Calculated properties

Rb2AuCuSe2 in C2/m / HSE06 hybrid DFT / theoretical lowest direct bandgap 2.384 eV
Al₂In₃As₂Sb₃ in R3m, at the lattice parameters of In₃Al₂P₂Sb₃ / HSE06 hybrid DFT / theoretical lowest direct bandgap 0.495 eV
C₆H₆O₇ in P2₁2₁2₁, pressurized to 2 GPa / HSE06+D3(BJ) / theoretical lowest direct bandgap 6.200 eV / harmonic mean of the directional hole effective masses 7.515 m_0
BaB6 in Pm-3m / HSE06 hybrid DFT / theoretical lowest direct bandgap 0.391 eV / G_Hill 139.3 GPa / Hill Young's modulus E_H 319.9 GPa / elastic stiffness constant C11 404.5 GPa / elastic stiffness constant C12 25.26 GPa / elastic stiffness constant C44 113.1 GPa [experimental value: Young's modulus = 385 GPa (CaB6 type)]
Sn₄Se₅S₃ in Pm / rVV10 / theoretical lowest direct bandgap 0.527 eV
Bi₂Al₃AgSe₂ in P4̄m2, pressurized to 3 GPa / sX-LDA / theoretical lowest direct bandgap 0.193 eV
PdSr₂H₄ in I4/mmm / HSE06 hybrid DFT / theoretical lowest direct bandgap 1.972 eV
B5N4P in I-4m2 / vdW-DF2 / theoretical lowest direct bandgap 2.216 eV
VCu₃S₃Te in R3m / DFT (PBEsol) / theoretical lowest direct bandgap 1.234 eV
LiTaSe3 in Pnma / r²SCANh / theoretical lowest direct bandgap 0.628 eV
Ga4B3As7 in R3 / r2SCAN meta-GGA / theoretical lowest direct bandgap 2.057 eV
BaGe₂Te₃ in P3̄m1, at the lattice parameters of BaSn₂Te₃ / HSE06 hybrid DFT / theoretical lowest direct bandgap 1.475 eV
Mg6GeO8 in Fm-3m, +1.6% biaxial strain in the (001) plane / BLYP / theoretical lowest direct bandgap 4.484 eV
C18H14O2Se2 in P-1, at 1 GPa / r²SCAN+D3(BJ) / theoretical lowest direct bandgap 1.032 eV
HgCdTl₄Si₂S₈ in P4̄2m / evGW0@r²SCAN / theoretical lowest direct bandgap 2.233 eV / median energy of optical transitions 6.148 eV
tetradymite-type Bi2Te2Se in R-3m, +1.5% uniaxial strain along [1-100], other dimensions held / rVV10 (remark: doubtful: the gap is so narrow that the bands may be crossed or inverted) / theoretical lowest direct bandgap 0.041 eV [experimental value: Bi2Te2Se (R-3m): band gap = 0.3 eV (n-type)]